Pu₃URb₄Te₈ (R3̄m, no. 166) | r2SCAN+rVV10 | Pu–Te nearest-neighbor distance 3.16 Å | U–Te nearest-neighbor distance 3.17 Å | Rb–Te nearest-neighbor distance 3.63 Å
PuPb2 (I41/amd) | DFT-r2SCAN | average partial charge on plutonium by Bader partitioning 1.11 e | average partial charge on lead by Bader partitioning -0.56 e
ZnLa (Cmcm, no. 63) | DFT-r2SCAN | site-projected magnetic moment of La 0.12 μ_B
NpFe2Ge2 (C2/m) | DFT-r2SCAN | (ρλ)_max (worst transport axis) 37.7 ×10⁻¹⁶ Ω m²
Mn2Co2NiPtAl2 (P-4m2) | DFT-r2SCAN | unscreened free-carrier plasma energy ħω_p 5.08 eV | lowest plasmon frequency 16.85 eV | αs (opaque sample) 49 % | T_vis of a 10 nm film 24 % | width of the hyperbolic region 0.00 eV | average interband ε₂ between 800 and 2500 nm 9.3
ZnPt(NH₃)₄(C₂O₄)₂·4H₂O (Immm, no. 71) | r2SCAN with spin–orbit coupling | Eg (r2SCAN+SOC) 3.18 eV
AuPt₂Mg (I4/mmm, no. 139) | DFT-r2SCAN | average partial charge on magnesium by Bader partitioning 1.66 e | average partial charge on platinum by Bader partitioning -0.63 e | average partial charge on gold by Bader partitioning -0.40 e
BiGaAu₆ (P4/mmm, no. 123) | DFT-HSE06 | theoretical band gap Eg 0.0 eV